Simulation summary

At the HSE06 hybrid DFT level, Ag2SiAs2(110) (I-42d) (12.0 Å film) shows an average nearest-neighbour interatomic distance of 2.448 Å, a film thickness (nucleus to nucleus) of 11.31 Å and a minimum atomic pair distance r_min of 2.282 Å.
According to DFT (PBEsol), PbSnSe2(11-20) (R-3m) (8.5 Å film) has a valence band maximum below the vacuum level of 4.48 eV.
According to SevenNet-l3i5 (machine-learned potential), V(Ge)[0] in NaGeCl3 (R3c) (30-atom cell, from the pure elements) has a formation energy E_f of 1.24 eV.
At the MEAM (force field) level, VPt4(100) (I4/m) (9.2 Å film) shows a surface energy σ of 3.20 J/m^2.